Q: What does r²SCAN give for O_i near the a-HfO₂/a-In₃GaZn₂O₈ interface (1.0 Å into amorphous HfO₂ from interface 1, bonded to 2 Hf + 1 O + 1 Zn at charge +2 and to 1 Hf + 1 In + 1 Zn at charge -2) (remark: one site in one model; a metastable level in HSE06; the same calculation in HSE06 missed its lab check)?
A: The 0/-1 trap level above the valence band edge of amorphous In₃GaZn₂O₈ is 0.81 eV.